[r2SCAN-D4//ωB97X-D3(BJ)] gas-phase ion-pair formation e⁻ + AsH2(NEt2) → AsH(NEt2)⁺ + H⁻ + e⁻ (remark: not checked against measurements): thermochemical threshold at 0 K = 8.62 eV
[B2GP-PLYP-D3(BJ)//ωB97X-D3(BJ)] gas-phase dissociative electron attachment e⁻ + TiCl2(OtBu) → TiCl(OtBu) + Cl⁻ (remark: not checked against measurements): thermochemical threshold at 0 K = 1.26 eV
[B2GP-PLYP-D3(BJ)//ωB97X-D3(BJ)] gas-phase dissociative ionization e⁻ + SiH2(SiMe3) → SiH(SiMe3)⁺ + H + 2 e⁻ (remark: not checked against measurements): thermochemical threshold at 0 K = 10.50 eV
[PBE0-D3(BJ)//ωB97X-D3(BJ)] gas-phase electron-impact dissociative ionization e + AlH₂(NH₃) → AlH(NH₃)⁺ + H + 2e (remark: not checked against measurements): thermochemical threshold at 0 K = 8.97 eV
[ωB97M-V//ωB97X-D3(BJ)] EI fragmentation CoH(CO) + e⁻ → [CO]⁺ + CoH + 2e⁻ (gas phase) (remark: not checked against measurements; the double hybrid and the other functionals disagree): thermochemical threshold at 0 K = 15.45 eV
[B2GP-PLYP-D3(BJ)//ωB97X-D3(BJ)] the gas-phase dissociative electron attachment e⁻ + GaMe(OMe)2 → Ga(OMe)2⁻ + CH3 (remark: not checked against measurements): thermochemical threshold at 0 K = 1.06 eV
[r2SCAN-D4//ωB97X-D3(BJ)] EI fragmentation LaCl₂(NCO) + e⁻ → [NCO]⁺ + LaCl₂ + 2e⁻ (gas phase) (remark: not checked against measurements): thermochemical threshold at 0 K = 16.81 eV
[B2GP-PLYP-D3(BJ)//ωB97X-D3(BJ)] gas-phase electron-impact dissociative ionization e + Si(SiH₃)F → Si(SiH₃)⁺ + F + 2e (remark: not checked against measurements): thermochemical threshold at 0 K = 13.52 eV
[r2SCAN-D4//ωB97X-D3(BJ)] gas-phase dissociative electron attachment e⁻ + ZrCpBr3 → ZrCpBr2⁻ + Br (remark: not checked against measurements; a ground state's spin is unsure): thermochemical threshold at 0 K = 2.93 eV
[ωB97M-V//ωB97X-D3(BJ)] reaction ZrCl₄(PH₃)(g) + e⁻ → ZrCl₄⁻(g) + PH₃(g) (remark: not checked against measurements): thermochemical threshold at 0 K = -1.32 eV
[B2GP-PLYP-D3(BJ)//ωB97X-D3(BJ)] the gas-phase dissociative ionization e⁻ + TaOI → TaO + I⁺ + 2 e⁻ (remark: not checked against measurements; includes a large, rough spin-orbit shift; a ground state's spin is unsure): thermochemical threshold at 0 K = 13.27 eV
[B2GP-PLYP-D3(BJ)//ωB97X-D3(BJ)] gas-phase dissociative electron attachment e⁻ + AlH(NEt2) → Al(NEt2) + H⁻ (remark: not checked against measurements): thermochemical threshold at 0 K = 1.24 eV
[B2GP-PLYP-D3(BJ)//ωB97X-D3(BJ)] the gas-phase dissociative electron attachment e⁻ + MeNH2 → CH3⁻ + NH2, parent molecule: methylamine (remark: not checked against measurements): thermochemical threshold at 0 K = 3.51 eV
[ωB97M-V//ωB97X-D3(BJ)] gas-phase dissociative electron attachment e⁻ + i-C3F7I → CF3CFICF2 + F⁻, parent molecule: heptafluoro-2-iodopropane (remark: not checked against measurements): thermochemical threshold at 0 K = 1.87 eV
[CCSD(T)//ωB97X-D3(BJ)] the gas-phase dissociative electron attachment e⁻ + Bi(SH)2 → Bi(SH) + SH⁻ (remark: not checked against measurements): thermochemical threshold at 0 K = -0.36 eV
[r2SCAN-D4//ωB97X-D3(BJ)] gas-phase electron-impact dissociative ionization e + NbOF₃ → NbF₃⁺ + O + 2e (remark: not checked against measurements): thermochemical threshold at 0 K = 16.11 eV